compound, system, theory, remark, computed bandgap (counting any defect levels) [eV]
wurtzite-structure BeO with 8.33% of its cation sites occupied by Mg, "no applied stress, one SQS realization with cell contents Be44Mg4O48", HSE06 on r²SCAN+rVV10 geometries, this method missed its lab check, 8.81